| Crystal | Space group | System | Method | Hole effective mass (harmonic mean over directions) [mₑ] |
|---|---|---|---|---|
| C10H4F2O2S | Pnma | at 6 GPa | rVV10 | 2.047 |